Calculated properties

Compound	Functional	Remark	Result
a single Nb adatom on Pd(100)	transition-state theory on RPBE with PBEsol's prefactor	the same calculation in r2SCAN+rVV10 missed its lab check on barriers; the adatom is metastable, as it's lower once it enters or rearranges the surface; the program warned about an electronic state; the slab's magnetism may be an artefact; the prefactor is assumed, and may be tenfold off; only a scale, as the barrier is under 3 kT	per-path rate constant for adatom exchange with a surface atom at 400 °C 2.4e+11 s⁻¹
Hf/Au(111) (single adatom)	transition-state theory on RPBE with r2SCAN+rVV10's prefactor	the same calculation in r2SCAN+rVV10 missed its lab check on barriers; the adatom is metastable, as it's lower once it enters or rearranges the surface; the prefactor is assumed, and may be tenfold off; only a scale, as the barrier is under 3 kT	per-path rate constant for adatom exchange with a surface atom at 25 °C 3.1e+11 s⁻¹; per-path rate constant for adatom exchange with a surface atom at 100 °C 4.9e+11 s⁻¹; per-path rate constant for adatom exchange with a surface atom at 250 °C 8e+11 s⁻¹; per-path rate constant for adatom exchange with a surface atom at 400 °C 1.1e+12 s⁻¹
isolated cobalt adatom on the (111) surface of aluminum subjected to 1.5% tensile biaxial strain	transition-state theory on RPBE	not checked against measurements; a lower route may have been missed; the adatom is metastable, as it's lower once it enters or rearranges the surface; functionals disagree on its spin; the prefactor is assumed, and may be tenfold off; only a scale, as the barrier is under 3 kT	per-path rate constant for adatom exchange with a surface atom at 25 °C 5.3e+12 s⁻¹; per-path rate constant for adatom exchange with a surface atom at 100 °C 6.9e+12 s⁻¹; per-path rate constant for adatom exchange with a surface atom at 250 °C 1e+13 s⁻¹; per-path rate constant for adatom exchange with a surface atom at 400 °C 1.3e+13 s⁻¹
Si/Ir(110) (single adatom)	transition-state theory on RPBE with PBEsol's prefactor	the same calculation in r2SCAN+rVV10 missed its lab check on barriers; the prefactor is assumed, and may be tenfold off	per-path rate constant for adatom exchange with a surface atom at 25 °C 0.00058 s⁻¹; per-path rate constant for adatom exchange with a surface atom at 100 °C 0.81 s⁻¹; per-path rate constant for adatom exchange with a surface atom at 250 °C 3100 s⁻¹; per-path rate constant for adatom exchange with a surface atom at 400 °C 300000 s⁻¹
Co/Mg(0001) (single adatom)	transition-state theory on PBEsol with r2SCAN+rVV10's prefactor	the same calculation in r2SCAN+rVV10 missed its lab check on barriers; the prefactor is assumed, and may be tenfold off; only a scale, as the barrier is under 3 kT	per-path rate constant for adatom exchange with a surface atom at 250 °C 1.5e+11 s⁻¹; per-path rate constant for adatom exchange with a surface atom at 400 °C 2.8e+11 s⁻¹
a single Co adatom on Cu(100) with Zn in a quarter of its top layer	transition-state theory on r2SCAN+rVV10	not checked against measurements; the added element's arrangement is assumed; the prefactor is assumed, and may be tenfold off	per-path rate constant for adatom exchange with a surface atom at 25 °C 0.18 s⁻¹; per-path rate constant for adatom exchange with a surface atom at 100 °C 84 s⁻¹; per-path rate constant for adatom exchange with a surface atom at 250 °C 95000 s⁻¹; per-path rate constant for adatom exchange with a surface atom at 400 °C 4.7e+06 s⁻¹
a single W adatom on Mo(110) with Cr in a quarter of its top layer	transition-state theory on RPBE with PBEsol's prefactor	not checked against measurements; the added element's arrangement is assumed; the prefactor is assumed, and may be tenfold off	per-path rate constant for adatom exchange with a surface atom at 25 °C 3.9e-20 s⁻¹; per-path rate constant for adatom exchange with a surface atom at 100 °C 8.9e-14 s⁻¹; per-path rate constant for adatom exchange with a surface atom at 250 °C 1.6e-06 s⁻¹; per-path rate constant for adatom exchange with a surface atom at 400 °C 0.016 s⁻¹
Cu/Ag(100) (single adatom)	transition-state theory on r2SCAN+rVV10	this method missed its lab check on barriers; the prefactor is assumed, and may be tenfold off	per-path rate constant for adatom exchange with a surface atom at 25 °C 10000 s⁻¹; per-path rate constant for adatom exchange with a surface atom at 100 °C 530000 s⁻¹; per-path rate constant for adatom exchange with a surface atom at 250 °C 4.9e+07 s⁻¹; per-path rate constant for adatom exchange with a surface atom at 400 °C 6e+08 s⁻¹